* Ga0.75Sc0.25N (wurtzite), Lu content 8.33% of cation sites, fully relaxed, one Ga32Sc12Lu4N48 SQS, uniform switching through the layered hexagonal (P6_3/mmc) structure: HSE06 on r²SCAN+rVV10 geometries (remark: not checked against measurements) polarization switching barrier 222.7 meV per formula unit
* H2(ads) on H-precovered Mo(110) with an H areal density of 10.7 × 10^14 cm⁻², surface cell area 1.12 nm²: RPBE//rev-vdW-DF2 (remark: the same calculation in rev-vdW-DF2 missed its lab check on clean surfaces; it may split as it lands) surface binding energy of the adsorbate, Eb (negative if bound) 0.04 eV, weakening of adsorption relative to the clean surface (positive if weaker) 0.25 eV